First-principles data

Compound, Case, Method, Remark, Result
the aqueous oxidation of the Ge-Si bond of Ge(SiH3)2(OH)-SiH3 (a cluster model of SiGe) by H2SO5, "3 further explicit waters, etchant at 1 mol/L, its parts already together, one-step oxidation", ωB97M-V/SMD//B3LYP-D4, this method missed its lab check, "electronic energy of the reactant complex relative to the separated reactants -49.4 kJ/mol; electronic energy of the transition state relative to the separated reactants (Ge-O forms, Si-O forms, Ge-Si breaks, O-O breaks and 2 H transfers) 19.9 kJ/mol; electronic energy of the product complex relative to the separated reactants -506.5 kJ/mol"
cleavage of the Zr–O bond by aqueous HF2⁻ in the Zr(OH)3-OZr(OH)3 cluster model of ZrO2, "without additional explicit water molecules, etchant 1 mol L⁻¹, route in which the metal binds the incoming group first", ωB97M-V/SMD//B3LYP-D4, "this method missed its lab check; includes the metal's uptake of water; the metal may hold too few waters; with so few waters the separated reactants lie too high, so the etchant seems too reactive; forms with a further bridge, which can be much lower, were left out", electronic energy of the reactant complex relative to the separated reactants -49.3 kJ/mol; electronic energy of the first transition state relative to the separated reactants (Zr-F forms and H transfer) -45.8 kJ/mol; electronic energy of the first intermediate relative to the separated reactants (with the bond whole and a new group other than water on the metal) -116.7 kJ/mol; electronic energy of the second transition state relative to the separated reactants (Zr-F forms) -92.3 kJ/mol; electronic energy of the second intermediate relative to the separated reactants (with the bond whole and a new group other than water on the metal) -168.6 kJ/mol; electronic energy of the third transition state relative to the separated reactants (H transfer) -97.0 kJ/mol
aqueous cleavage of the Si-O bond of Si(CH=CH2)(CH3)2-OSiH3 (a cluster model of a silylated oxide or low-k film) by HF with H3O⁺, "direct mechanism with no adduct intermediate, 3 additional explicit waters, preformed etchant complex at 1 mol/L", ωB97M-V/SMD//B3LYP-D4, this method missed its lab check, "electronic energy of the reactant complex relative to the separated reactants -36.3 kJ/mol; electronic energy of the transition state relative to the separated reactants (Si-F forms, Si-O breaks and 3 H transfers) 17.3 kJ/mol; electronic energy of the product complex relative to the separated reactants -52.7 kJ/mol"
cleavage of the Si–O bond by aqueous F⁻ in the Si(OH)2F-OSi(OH)3 cluster model of SiO2, "4 additional explicit water molecules, 1 M etchant, associative mechanism", ωB97M-V/SMD//B3LYP-D4, this method missed its lab check, electronic energy of the reactant complex relative to the separated reactants -94.2 kJ/mol; electronic energy of the first transition state relative to the separated reactants (Si-F forms) -75.3 kJ/mol; electronic energy of the intermediate relative to the separated reactants (adduct) -101.4 kJ/mol; electronic energy of the second transition state relative to the separated reactants (Si-O breaks) -34.5 kJ/mol; electronic energy of the product complex relative to the separated reactants -92.4 kJ/mol
H2PO4⁻-induced splitting of the Si–N bond of the water-solvated silicon nitride cluster Si(OH)F2-NHSiH3, "3 additional explicit water molecules, 1 M etchant, associative mechanism", ωB97M-V/SMD//B3LYP-D4, this method missed its lab check, electronic energy of the reactant complex relative to the separated reactants -52.9 kJ/mol; electronic energy of the first transition state relative to the separated reactants (Si-O forms) -59.2 kJ/mol; electronic energy of the first intermediate relative to the separated reactants (adduct) -70.3 kJ/mol; electronic energy of the second transition state relative to the separated reactants (H transfer) -45.3 kJ/mol; electronic energy of the second intermediate relative to the separated reactants (adduct) -75.3 kJ/mol; electronic energy of the third transition state relative to the separated reactants (Si-N breaks) -60.0 kJ/mol
splitting of the Si–Si bond of the Si model cluster SiH3-SiH3 on reaction with the OH⁻ anion under aqueous conditions, "associative path, 1 extra explicit water, 1 M etchant", ωB97M-V/SMD//B3LYP-D4, "this method missed its lab check; with so few waters the separated reactants lie too high, so the etchant seems too reactive", electronic energy of the reactant complex relative to the separated reactants -10.2 kJ/mol; electronic energy of the first transition state relative to the separated reactants (Si-O forms) -11.5 kJ/mol; electronic energy of the first intermediate relative to the separated reactants (adduct) -39.6 kJ/mol; electronic energy of the second transition state relative to the separated reactants (Si-Si breaks) -23.1 kJ/mol; electronic energy of the second intermediate relative to the separated reactants (with the bond broken and a new group on the center) -42.6 kJ/mol; electronic energy of the third transition state relative to the separated reactants (H transfer) -30.8 kJ/mol
the aqueous oxidation of the Si-Ge bond of Si(GeH3)(OH)2-GeH3 (a cluster model of SiGe) by HO2⁻, "4 further explicit waters, etchant at 1 mol/L, multistep oxidation", ωB97M-V/SMD//B3LYP-D4, this method missed its lab check, "electronic energy of the reactant complex relative to the separated reactants -76.9 kJ/mol; electronic energy of the first transition state relative to the separated reactants (Si-O forms) -48.8 kJ/mol; electronic energy of the intermediate relative to the separated reactants (adduct) -73.0 kJ/mol; electronic energy of the second transition state relative to the separated reactants (Ge-O forms, Si-Ge breaks, O-O breaks and H transfer) -43.2 kJ/mol; electronic energy of the product complex relative to the separated reactants -546.0 kJ/mol"
cleavage of the Si–O bond by aqueous F⁻ in the Si(OSiH3)(OH)2-OSiH3 cluster model of SiO2, "associative path, 1 extra explicit water, 1 M etchant", ωB97M-V/SMD//B3LYP-D4, "this method missed its lab check; with so few waters the separated reactants lie too high, so the etchant seems too reactive", electronic energy of the reactant complex relative to the separated reactants -65.6 kJ/mol; electronic energy of the first transition state relative to the separated reactants (Si-F forms) -59.1 kJ/mol; electronic energy of the intermediate relative to the separated reactants (adduct) -75.0 kJ/mol; electronic energy of the second transition state relative to the separated reactants (Si-O breaks) -30.8 kJ/mol; electronic energy of the product complex relative to the separated reactants -49.2 kJ/mol
aqueous cleavage of the Si-O bond of Si(OH)3-OSO2OH (a cluster model of SiO2 in sulfuric acid) by H3PO4 with H3O⁺, "associative mechanism, 3 additional explicit waters, preformed etchant complex at 1 mol/L", ωB97M-V/SMD//B3LYP-D4, this method missed its lab check, electronic energy of the reactant complex relative to the separated reactants -92.4 kJ/mol; electronic energy of the first transition state relative to the separated reactants (Si-O forms and H transfer) -52.6 kJ/mol; electronic energy of the first intermediate relative to the separated reactants (adduct) -75.2 kJ/mol; electronic energy of the second transition state relative to the separated reactants (H transfer) -64.9 kJ/mol; electronic energy of the second intermediate relative to the separated reactants (adduct) -70.0 kJ/mol; electronic energy of the third transition state relative to the separated reactants (Si-O breaks) -65.3 kJ/mol